Simulation summary

Formula & System & Functional & Remark & Result \\
\hline
amorphous HfO$_2$/monolayer WSe$_2$ stack & O atom (bonded to 2 Hf at 1.93 to 1.98 Å with an angle of 109°; 3.0 Å from the defect's centre; 1.2 Å into the amorphous HfO2 from the interface) at an O dangling bond (backed by one Hf) with Cl in place of the O (charge 0; 1.2 Å into the amorphous HfO2 from the interface) in a stack & r2SCAN ΔSCF on HSE06+D3(BJ) geometries & atoms' shifts narrowly missed their lab check; one small model of the interface & change in the same atom's O 1s binding energy on introducing the defect -0.25 eV \\
pristine hexagonal La$_2$O$_3$(0001) & surface O atom (bonded to O and 4 La; 2.2 Å below the adsorbate-free surface's top heavy atom) beside reacted ClF3 (split into ClF (on La) and 2 × F (on La)), adsorption density 0.83 nm⁻² & HSE06 ΔSCF on r2SCAN+rVV10 geometries & its lab check passed, but had no case like this; the substrate's O line converged slowly; other products may be lower; a little less sure, as it converged slowly & E$_B$(O 1s) − E$_B$(substrate O 1s) 3.15 eV \\